Q: What does PBEsol give for ordered Si0.5Ge0.5 (10-10) [R-3m, no. 166] (H-passivated thin film, t = 6.9 Å)?
A: The E_surf with the bulk solid and H2 molecules as reference states is 0.351 J/m².